Computed values

Formula & Symmetry & Method & net magnetization [Bohr magnetons per atom] \\
\hline
tetragonal LiReO2F4 & #113 & r2SCAN+rVV10 & 0.00 \\